Simulation summary

With MS0, we obtain for Ca2Hf3O8 in C2/m (remark: doubtful) a directionally averaged hole effective mass (harmonic mean) of 2.006 m_0.
With DFT-PBEsol, we obtain for LuInSb2O8 in Cm a G_VRH of 36.99 GPa, a polycrystalline Young's modulus (Hill) of 102.0 GPa, an isotropic Poisson ratio (VRH) of 0.379, an isotropic aggregate VP of 5.489 km/s and a polycrystalline shear wave velocity of 2.425 km/s.
With DFT-PBEsol, we obtain for CsYBiH in P3m1 a bulk modulus K of 16 GPa.
With DFT-HSE06, we obtain for SrCaNI in R3m, #160 (on the lattice of SrCaNBr) a calculated direct band gap of 2.975 eV.
With DFT (LDA), we obtain for Lu2Zr2Se7 in Fd-3m, #227 a volume per atom of 25.2 A^3/atom.
Calculations on AlB2N3 in P63mc (-0.5% biaxial strain in the (0001) plane) with DFT-r2SCAN (remark: without LO-TO splitting) yield a top zone-centre optical mode of 1261 1/cm.
Calculations on PbZn4SSe4 in R3m, #160 with MACE-MPA-0 (machine-learned potential) (remark: without LO-TO splitting) yield a top zone-centre optical mode of 281 1/cm.
With DFT-HSE06, we obtain for La2YTl3S3TeSe2 in P1, #1 an electron effective mass m* of 0.68 m_0.
Calculations on barium metavanadate in Pbam, #55 with HISS yield a calculated direct band gap of 4.305 eV.
With DFT-r2SCAN, we obtain for Ga4AsBi3 in I-42m, #121 an electronic DOS in a window of about ±0.4 eV centered on the Fermi energy of 0.059 states/eV per atom.
With r2SCAN+D4, we obtain for In5AlP4Bi2 in P3m1, #156 a volume per atom of 28.3 A^3/atom.
Calculations on TaW2S2Se4 in P3m1, #156 with DFT-HSE06 yield an electronic DOS in a window of about ±0.2 eV centered on the Fermi energy of 0.359 states/eV per atom.